Calculated properties

According to r2SCAN meta-GGA, Fe at the coincidence-site interface formed by joining Cu(111) to Ru(0001) (Γ = 1/0.72 atoms/nm², 13:12 interface supercell, twisted by 16.1°, Ru lattice strained -2.7% and -2.7%) (remark: not checked against measurements; an idealized interface, with no sites tried inside the Ru; the conductor would break within itself first) has a fracture-surface segregation energy of a solute in Cu, from a bulk substitutional site to the Cu fracture surface, negative if bound of -0.06 eV.
According to r2SCAN meta-GGA, Cu (fcc) sigma-7 (321)[1̄11] symmetric tilt grain boundary with Bi solute (A = 0.96 nm² per solute) (remark: not checked against measurements) has a surface segregation energy from a substitutional site in bulk Cu, solute left at its as-cleaved site (negative if bound) of -2.67 eV.
At the r2SCAN meta-GGA level, Be impurity at the coincidence-matched Cu(111)/Ta(110) (bcc) heterointerface (Γ = 1/0.78 atoms/nm², 14:10 interface supercell, twisted by 10.2°, Ta lattice strained 3.1% and -2.7%) (remark: not checked against measurements; an idealized interface, with no sites tried inside the Ta; the conductor would break within itself first) shows an impurity segregation energy at the cleaved Ta surface with respect to a substitutional site in the Cu bulk (negative values favour segregation) of 0.60 eV.
According to r2SCAN meta-GGA, germanium at the coincidence-lattice interface of copper (111) with the nitrogen-terminated (0001) face of WC-type TaN (area per solute 0.66 nm², supercell with 4:3 surface cells, rotation angle 30°, in-plane strains in TaN of -0.6% and -0.6%) (remark: not checked against measurements; an idealized interface, with no sites tried inside the TaN; the fracture surfaces are metastable) has a fracture-surface segregation energy of a solute in Cu, from a bulk substitutional site to the Cu fracture surface, negative if bound of -0.82 eV.
According to r2SCAN meta-GGA, interfacial Pt in the coincidence cell of Cu(111) on Ta-terminated trigonal Ta₂N(0001) (area per solute 0.72 nm², supercell with 13:9 surface cells, rotation angle 13.9°, in-plane strains in Ta₂N of -1.2% and -1.2%) (remark: not checked against measurements; an idealized interface, with no sites tried inside the Ta2N; the conductor would break within itself first) has a fracture-surface segregation energy of a solute in Cu, from a bulk substitutional site to the Cu fracture surface, negative if bound of -0.17 eV.